First-principles data

| crystal | symmetry | case | method | result |
|---|---|---|---|---|
| trigonal BaAl$_2$Zr$_2$O$_8$ | #147 | - | PBEsol | V/N 17.6 Å3/atom |
| trigonal V$_3$MnGa$_2$C$_2$ | #164 | 17% unlike-species pairs, P$\bar{3}$m1 ordering | r2SCAN | formation energy per atom -0.51 eV atom⁻¹ |